crystal & system & functional & Si-O distance (bond to the leaving group) [Å] & Si-F distance (new bond) [Å] & angle between the new bond and the bond to the leaving group [degrees] \\
\hline
second intermediate in the aqueous cleavage of the Si-O bond of SiH3-OSiH3 (a cluster model of hydrogen silsesquioxane) by HF & 3 further explicit waters, etchant at 1 mol/L, associative path; at this point: adduct & B3LYP-D4/C-PCM & 2.246 & 1.695 & 178 \\